cadmium tin telluride (CdSn4Te5) [I4], (1 1 0) face, d_slab = 7.0 Å by TASK → theoretical minimum vertical band gap 1.394 eV
yttrium scandium copper oxide (YScCu2O4) [P-3m1] by HSE06 → theoretical minimum vertical band gap 3.848 eV
LiAuC2 [P-6m2], (11-20) surface, 16.9 Å film by TASK → theoretical minimum vertical band gap 1.866 eV
γ-CuI [F-43m] by HSE06 → theoretical minimum vertical band gap 2.642 eV; vs experiment: band gap 2.9 eV (298 K, direct)